DFT results

5-layer stack of WSe2 in AbA BcB CaC BcB AbA stacking, sites lettered from the bottom, anions in capitals by LDA (remark: not checked against measurements) => site-averaged electrostatic potential difference φ_2 − φ_1 (layers indexed bottom to top) -52.3 mV, site-averaged electrostatic potential difference φ_3 − φ_2 (layers indexed bottom to top) -63.1 mV, site-averaged electrostatic potential difference φ_4 − φ_3 (layers indexed bottom to top) 63.1 mV, site-averaged electrostatic potential difference φ_5 − φ_4 (layers indexed bottom to top) 52.3 mV
5-layer stack of WS2 in AbA BcB CaC BcB CbC stacking, sites lettered from the bottom, anions in capitals by rev-vdW-DF2 (remark: not checked against measurements) => site-averaged electrostatic potential difference φ_2 − φ_1 (layers indexed bottom to top) -52.3 mV, site-averaged electrostatic potential difference φ_3 − φ_2 (layers indexed bottom to top) -60.2 mV, site-averaged electrostatic potential difference φ_4 − φ_3 (layers indexed bottom to top) 59.6 mV, site-averaged electrostatic potential difference φ_5 − φ_4 (layers indexed bottom to top) -8.3 mV
5-layer stack of BN in Ab Bc Ca Ab Ca stacking, sites lettered from the bottom, anions in capitals by LDA (remark: not checked against measurements) => site-averaged electrostatic potential difference φ_2 − φ_1 (layers indexed bottom to top) 163.4 mV, site-averaged electrostatic potential difference φ_3 − φ_2 (layers indexed bottom to top) 147.8 mV, site-averaged electrostatic potential difference φ_4 − φ_3 (layers indexed bottom to top) 141.7 mV, site-averaged electrostatic potential difference φ_5 − φ_4 (layers indexed bottom to top) -157.4 mV
a 5-layer stack of MoS2 in AbA BcB AbA BaB AcA stacking, sites lettered from the bottom, anions in capitals by HSE06 on r2SCAN+rVV10 geometries (remark: not checked against measurements) => site-averaged electrostatic potential difference φ_2 − φ_1 (layers indexed bottom to top) -42.5 mV, site-averaged electrostatic potential difference φ_3 − φ_2 (layers indexed bottom to top) 50.0 mV, site-averaged electrostatic potential difference φ_4 − φ_3 (layers indexed bottom to top) -0.2 mV, site-averaged electrostatic potential difference φ_5 − φ_4 (layers indexed bottom to top) -56.2 mV
multilayer MoSe2 with 4 layers in AbA/BcB/CaC/BcB registry, sites lettered from the bottom, anions in capitals by rev-vdW-DF2 with spin-orbit coupling (remark: not checked against measurements) => site-averaged electrostatic potential difference φ_2 − φ_1 (layers indexed bottom to top) -43.8 mV, site-averaged electrostatic potential difference φ_3 − φ_2 (layers indexed bottom to top) -52.1 mV, site-averaged electrostatic potential difference φ_4 − φ_3 (layers indexed bottom to top) 40.8 mV